| formula | space group | system | method | remark | result |
|---|---|---|---|---|---|
| TbB12 | Fm-3m | (001) surface, 7.4 Å film | HISS | - | magnetization M 0.55 μ_B/atom |
| BCo3(100) surface | Pnma | 7.6 Å thick film | DFT-r2SCAN | - | near-Fermi-level density of states (DOS, window half-width ≈ 0.2 eV) 0.740 states/eV per atom; spin polarization around the Fermi energy -51.46 %; maximum spin magnetic moment on a single atom 1.898 Bohr magnetons |
| AgHgSCl | Pmma | - | PBEsol+D3(BJ) | doubtful | harmonic average of the effective mass of holes over crystal directions 1.731 m₀ |
| Pd4Cu5 | I4/mmm | (110) surface, 11.3 Å film | EAM (force field) | - | surface energy σ 1.57 J/m^2 |